DFT results

formula, symmetry, functional, E_f [eV per atom]
YAgCdF6, P42nm, r2SCAN, -2.99
LiScTeSe, P3m1, r2SCAN+rVV10, -1.55
orthorhombic CaGe3Sr, Cmcm, r2SCAN, -0.60
Ta3W4, I4/mmm, r2SCAN, -0.10
monoclinic AcRb2SmTe4, P2/m, r2SCAN+rVV10, -1.71
trigonal Au2BaCaSb2, P-3m1, r2SCAN+rVV10, -0.99
BaIrP, Cmce, r2SCAN, -1.11
trigonal GaInMo2O8, P-3m1, r2SCAN+U, -1.84
tetragonal BaCs2Np2O7, I4/mmm, r2SCAN, -2.98
ScPdAgGa, F-43m, r2SCAN, -0.57
monoclinic AcCeCs2S4, P2/m, r2SCAN+rVV10, -2.15
LaAu2Al2, P4/nmm, r2SCAN, -0.83